## KDySe₂ (space group R3̄m)
r2SCAN+rVV10 results
atomic volume: 28 Å³ per atom

## MgAlF5 (space group C2/c)
DFT-HSE06 results
calculated smallest direct band-gap energy Eg,dir: 9.38 eV

## HgTiO3 (space group R3c)
DFT-HSE06 results
calculated smallest direct band-gap energy Eg,dir: 2.79 eV

## Sr₆SnO₈ (311) (space group Fm3̄m)
DFT-r2SCAN results
surface energy: 1.1 J/m^2

## Ac3Si6N11 (space group P-421m)
DFT-r2SCAN results
calculated band-gap energy: 3.7 eV

## aluminum monophosphide (AlP) (space group Pbca)
r2SCAN+rVV10 results
magnetic moment: 0.0 Bohr magnetons per atom

## bismuth orthoarsenate (BiAsO₄) (space group P2₁/c)
r2SCAN+rVV10 results
magnetic moment: 0.0 Bohr magnetons per atom

## Sc₂Hf₃N₆ (space group C2/m)
DFT-r2SCAN results
calculated smallest direct band-gap energy Eg,dir: 1.59 eV